Computed values

optB86b-vdW on r2SCAN geometries predicts that Li solute in B$_{2}$Zr in P6/mmm (rich limits set by the pure elements or spontaneous vacancies, ignoring other compounds) (remark: not checked against measurements; may not be converged with the cell's size; this route is in doubt) has an equilibrium activation energy of diffusion as an interstitial, from its most stable site (Zr-rich) of 3.61 eV and an equilibrium activation energy of diffusion as an interstitial, from its most stable site (B-rich) of 6.77 eV.
r2SCAN+rVV10 gives the etch step (*Cl)2(*O)2(*OH)Zn → the surface without it + ZnCl2(g) (ZnCl2 leaving; once the site has reacted with 2 HCl) on adsorbate-free wurtzite-type ZnO(10-10) (1.34 nm² cell) (remark: the saddle covers only part of the step; the saddle may be that of another motion) a zero-point correction to the activation barrier of -0.01 eV.
r2SCAN gives Cl-doped wurtzite CdSe (P6₃mc) with 6.25% of the Se sites replaced by Cl (1.1×10²¹ cm⁻³) (periodic array of neutral dopants, at the undoped r2SCAN+rVV10 lattice, no spin-orbit coupling) (remark: not checked against measurements) a Fermi level above the conduction band edge (undoped host with as many electrons in rigid bands) of 1.498 eV and a density of states at the Fermi level (undoped host with as many electrons in rigid bands) of 2.2e+21 per eV per cm³.
rev-vdW-DF2 gives an ordered monolayer of the carboxylic acid C11H5F17O2 (R-COOH → RCOO* + ½ H2, R = 1H,1H,2H,2H-perfluorodecyl) on bare NiAl(110) (2.89 molecules per nm², 1 per cell) (remark: this kind of calculation missed its lab check; such tilts were far too large) a tilt of the tails from the surface normal of 48 degrees.
r2SCAN+rVV10 on rev-vdW-DF2 geometries predicts that an ordered monolayer of the carboxylic acid C11H5F17O2 (R-COOH → RCOO* + ½ H2, R = 1H,1H,2H,2H-perfluorodecyl) on bare WC(0001), ending in W (2.28 molecules per nm², 1 per cell) (remark: this kind of calculation missed its lab check; such changes were mostly too negative; a carboxylate has bent over, and binds through its carbon too) has a change in work function on coating of -0.48 eV.
r2SCAN ΔSCF on HSE06 geometries gives an O atom (bonded to 2 Si at 1.61 to 1.65 Å with an angle of 153°; 2.4 Å from the defect's centre; 0.3 Å into the amorphous Si4O5N2 from the interface) at interstitial H (charge -1; 1.0 Å into the Si from the interface) in a stack of Si$_{4}$O$_{5}$N$_{2}$/Si(001) interface (remark: atoms' shifts narrowly missed their lab check; one small model of the interface; a bond of the stack has broken) a core-level O 1s binding-energy shift (relative to the mean line inside the amorphous Si4O5N2 without the defect) of -1.25 eV.
harmonic transition-state theory on r2SCAN+rVV10//rev-vdW-DF2 predicts that the step Al(CH$_{3}$)$_{2}$* + CuCl* → Al(CH$_{3}$)$_{2}$Cl* + Cu* on θ-CuAl$_{2}$(101) terminated by Al/Cu (remark: the same calculation in rev-vdW-DF2 missed its lab check on barriers; the saddle is only one stage's, and another may be higher; DFT didn't follow the whole path) has a log10 of the forward rate constant in s⁻¹ (200 °C, per site at unit coverages) of 11.7, a log10 of the forward rate constant in s⁻¹ (300 °C, per site at unit coverages) of 11.7, a log10 of the forward rate constant in s⁻¹ (400 °C, per site at unit coverages) of 11.6 and a log10 of the backward rate constant in s⁻¹ (300 °C, per site at unit coverages) of 10.2.
r2SCAN molecular dynamics predicts that the recoil ejection of N from the surface of TiN(111), with a full layer of O in the places of the next N (kick along the outward normal to the N atom, which has 6 N-Ti bonds to the surface and lies 2.18 Å below the highest atom, 0.93 nm² cell at 0 K, one trajectory after a recoil of 18.31 eV) has a greatest force pulling the N back of 9.68 eV/Å, a rise of the N at the greatest force of 0.80 Å, an angle of its flight from the normal (as the N comes clear) of 1 degrees, a kinetic energy of its lateral motion (as the N comes clear) of 0.00 eV, a kinetic energy of the slab (as the N comes clear) of 2.88 eV and a largest displacement in the slab (as the N comes clear) of 0.52 Å.
HSE06 on r2SCAN geometries gives an O atom (bonded to 2 In and 1 Ga at 1.91 to 2.15 Å) (the lower in coupling of 2 such) in amorphous In-Ga mixed oxide with a molar In-to-Ga ratio of 1:2 (defect-free, quenched sample 3) (remark: such values missed their lab check; a learned potential made the glass) a quadrupole coupling C_Q of ¹⁷O of -2.80 MHz.
PBE0-D3(BJ)/SMD//B3LYP-D4 with no outer waters predicts that the aqueous conversion of [Fe(C2H3O2)3(H2O)3] (octahedral, sextet, ligand bound by 3 carboxyl O) to [Fe(C2H3O2)3(H2O)2] (pentagonal bipyramidal, sextet, ligand bound by 5 carboxyl O) (balanced by liquid water; ligand, in any protonation state: acetate) (remark: not checked against measurements) has a standard Gibbs energy change at 25 °C of 19.5 kJ/mol.
r2SCAN gives an O atom (neighbours Ga at 1.81 Å (which has 5 O), Zn at 1.93 Å (4 O), In at 2.15 Å (5 O); 2.72 Å from the defect) at an O vacancy holding two H (charge 0; as two H on metals; the missing O was bonded to 2 In, 1 Ga and 1 Zn; nearest metals Zn at 2.1 Å, In at 2.2 Å, Ga at 2.3 Å, In at 2.4 Å and In at 3.3 Å) in non-crystalline In–Ga–Zn oxide with [In]:[Ga]:[Zn] = 1:2:1 (remark: not checked against measurements; a learned potential made the glass; with the core hole its sign may differ) an initial-state O 1s binding-energy shift (relative to its element's mean in the defect-free film) of -0.54 eV and an initial-state O 1s binding-energy shift (relative to the same atom without the defect) of -0.27 eV.
r2SCAN predicts that an O atom (bonded to 1 Ga and 2 Zn; 3.71 Å from the defect) at interstitial H (charge +1; as a hydroxyl; nearest metals Zn at 2.4 Å, Zn at 2.5 Å, Zn at 2.6 Å, Zn at 2.8 Å and Zn at 2.8 Å) in amorphous Ga-Zn mixed oxide with a molar Ga-to-Zn ratio of 1:5 (remark: not checked against measurements; a learned potential made the glass; without the cell's charged background, about 0.2 eV higher per unit of positive charge; with the core hole its sign may differ) has an initial-state O 1s binding-energy shift (relative to its element's mean in the defect-free film) of -0.33 eV and an initial-state O 1s binding-energy shift (relative to the same atom without the defect) of 0.03 eV.